compound & system & functional & remark & result \\
\hline
(OH + H)/Si(100)-(2×1) with one pair on every dimer and all pairs oriented alike along the row & band of the Si-O stretch of O bonded to Hf and Si (mixed with the Hf-O stretch of O bonded to Hf and Si; one mode per cell) at the reacting site after the step O-H* + Hf(NEtMe)4 → O-Hf(NEtMe)3* + HNEtMe, A_cell = 1.2 nm² & PBEsol & not checked against measurements; the product may have lower forms; rough, from few k-points & in-plane infrared intensity I_x + I_y per cell 160 km/mol \\
hydroxylated alpha-Al2O3 (0001) carrying 15.3 × 10¹⁴ bridging OH/cm² & band of the bend of OH bonded to two Al (the 2nd highest in wavenumber of 3 such; 2 modes per cell) at the reacting site after the step O-H* + MoF6 → O-MoF5* + HF, A_cell = 1.4 nm² & PBEsol & not checked against measurements; the product may have lower forms; rough, from few k-points & in-plane infrared intensity I_x + I_y per cell 840 km/mol \\
β-Si3N4(0001) with 6.0 NH2 and 6.0 NH per nm² & band of the wag of NH2 bonded to two Si (one mode per cell) at the reacting site after the step N-MoF5* + NH3 → N-MoF4(NH2)* + HF (earlier: MoF6 binds at N-H and loses F as HF; one surface proton had also moved), 1.5 nm² cell & PBEsol & not checked against measurements; the product may have lower forms; rough, from few k-points & in-plane infrared intensity I_x + I_y per cell 250 km/mol \\
α-cristobalite SiO2(101) with 4.9 single silanols per nm² & band of the C-H stretch of CH bonded to two C and Hf (5 modes per cell) at the reacting site after the step O-H* + HfCp(NMe2)3 → O-Hf(C5H5)(NMe2)2* + HNMe2, 1.6 nm² cell & r2SCAN+rVV10 & not checked against measurements; the product may have lower forms & surface-normal component of the infrared intensity per cell 5.1 km/mol \\
clean Ru(0001) & band of the Hf-Cl stretch of Cl bonded to Hf and Ru (2 modes per cell) at the reacting site after the step HfCl4 → HfCl3* + Cl*, A_cell = 1.0 nm² & rev-vdW-DF2 & not checked against measurements; the product may have lower forms & surface-normal component of the infrared intensity per cell 1.7 km/mol \\
otherwise hydrogen-covered germanium (110) face & band of the rock of GeH3 bonded to Ge (2 modes per cell) at the reacting site after the step GeH4(g) → GeH3* + H* (at two bonded surface atoms (bare Ge and bare Ge)), A_cell = 1.4 nm² & PBEsol & not checked against measurements; the product may have lower forms & surface-normal component of the infrared intensity per cell 1.7 km/mol \\
bare Cu(111) & band of the bend of CH bonded to two C (mixed with the bend of CH bonded to two C and Cu; the 6th highest in wavenumber of 8 such; one mode per cell) at the reacting site after the step aniline → NHPh* + H* (aniline dissociates at a bond to H), 0.9 nm² cell & PBEsol & not checked against measurements; the product may have lower forms & surface-normal component of the infrared intensity per cell 0.9 km/mol \\
hydroxylated monoclinic HfO2(-111), with 2.3 terminal OH and 2.3 bridging OH per nm² & band of the skeletal bend at C bonded to Mo and O (mixed with the skeletal bend at Mo bonded to five C and O; the 2nd highest in wavenumber of 3 such; one mode per cell) at the reacting site after the step Mo(CO)6 → Mo(CO)5* + CO, 1.3 nm² cell & PBEsol & not checked against measurements; the product may have lower forms; rough, from few k-points & in-plane infrared intensity I_x + I_y per cell 6.9 km/mol \\